First-principles data

GGA-PBEsol gives the (100) surface of LaPdSb2 [P4/nmm] (4.5 Å film) a work function of 4.07 eV.
HSEsol+SOC gives the (100) surface of PtIr2 [I4/mmm, tetragonal] (5.5 Å thick layer) a work function of 5.24 eV.
r²SCAN predicts that the (10-10) surface of TiMoC2 [R-3m] (5.3 Å film) has a work function of 4.16 eV.
r²SCAN+SOC gives the (100) surface of GaCuPt4 [C2/m, monoclinic] (11.0 Å thick layer) a work function of 5.57 eV.
HSE gives the (110) surface of RhRu4Sc5 [P4/mmm, tetragonal] (9.0 Å thick layer) a work function of 3.92 eV.
HSEsol predicts that the (100) surface of Ru2LaGeN [Cmcm, orthorhombic] (7.9 Å thick layer) has a work function of 3.82 eV.
r²SCAN gives the (010) surface of SnZn5Sc6 [Cmmm, orthorhombic] (14.2 Å thick layer) a work function of 3.80 eV.
GGA-PBEsol predicts that the (100) surface of Ga3NbTi4 [I4/mmm, tetragonal] (10.9 Å thick layer) has a work function of 4.53 eV.
OFR2 gives the (100) surface of Ga5PdPtCa [Imm2, orthorhombic] (9.8 Å thick layer) a work function of 4.07 eV.
DFT-LDA predicts that the (11-20) surface of Ti2MgC [R3m, rhombohedral] (4.6 Å thick layer) has a work function of 3.32 eV.
HSE predicts that the (100) surface of Ir2EuSi2 [I4/mmm, tetragonal] (4.1 Å thick layer) has a work function of 4.31 eV.
rVV10 gives an atomically thin sheet of Ga2Fe2S5 [P63/mmc, hexagonal] (1-layer-thick film) (remark: not the ground state) a work function of 4.49 eV.
HSE gives the (100) surface of Fe4LuGe2 [P42/mnm, tetragonal] (10.5 Å thick layer) (remark: doubtful) a work function of 4.52 eV.
optPBE-vdW gives the (10-10) surface of AlAgZr [P-62m, hexagonal] (5.9 Å thick layer) a work function of 3.97 eV.
HSE predicts that the (10-10) surface of PtCo2Fe3 [P-3m1, trigonal] (10.5 Å thick layer) has a work function of 4.16 eV.
r²SCAN predicts that the (001) surface of Cu4Au2Pt3 [C2/m, monoclinic] (15.6 Å thick layer) has a work function of 5.11 eV.
r²SCAN predicts that the (11-20) surface of MnHgSe2 [R-3m] (8.4 Å film) has a work function of 5.47 eV.
GGA-PBEsol gives the (010) surface of TiFeSi [Pnma] (7.7 Å film) a work function of 4.73 eV.
HSE predicts that the (11-20) surface of NiCoFe2 [R3m, rhombohedral] (4.9 Å thick layer) (remark: doubtful: the cells may differ in a second way, such as a distortion that only some of them made, so their differences needn't come from the stated change) has a work function of 4.03 eV.
GGA-PBEsol gives a thin film exposing the (010) face of PdCa3 (≈10 Å thick, Ca → Ba substitution at the outermost Ca sites) a work function of 2.27 eV.
r²SCAN gives the (100) surface of Ir3CuZn4 [I4/mmm] (8.4 Å film) a work function of 4.80 eV.
GGA-PBEsol predicts that a thin film exposing the (101) face of AlAg6 (~9 Å thick ({771} of the parent cubic lattice), outermost Ag replaced by Au) has a work function of 4.46 eV.
DFT-LDA gives the (100) surface of Co5Ir4 [I4/mmm, tetragonal] (7.7 Å thick layer) a work function of 4.41 eV.
GGA-PBEsol predicts that the (110) surface of RuCo2Al3 [P4/mmm] (8.2 Å film) has a work function of 4.88 eV.
HSEsol+SOC gives the (110) surface of Ru3Ta2La [P4/mmm, tetragonal] (8.9 Å thick layer) a work function of 3.83 eV.
DFT-LDA predicts that a (10-11) film of AgCu2Sn4 (about 7 Å thick (on the ordered crystal's own axes), with In for the outermost Sn) has a work function of 4.09 eV.
DFT-LDA predicts that the (100) surface of Rh5Ti [Cmmm, orthorhombic] (5.7 Å thick layer) has a work function of 4.74 eV.
r²SCAN gives a (110) film of ZnAl3 (about 8 Å thick ({100} on the underlying cubic axes), with Ga for the outermost Al) a work function of 4.59 eV.
HSE predicts that the (110) surface of InIr4Y5 [P4/mmm, tetragonal] (7.1 Å thick layer) has a work function of 3.58 eV.
DFT-LDA predicts that the (010) surface of AlAu4Pd [Amm2, orthorhombic] (4.0 Å thick layer) has a work function of 5.10 eV.
r²SCAN predicts that the (11-20) surface of GaInO2 [R-3m, rhombohedral] (7.5 Å thick layer) (remark: doubtful) has a work function of 4.14 eV.
GGA-PBEsol predicts that the (10-10) surface of SnIrU [P-62m, hexagonal] (18.9 Å thick layer) has a work function of 3.30 eV.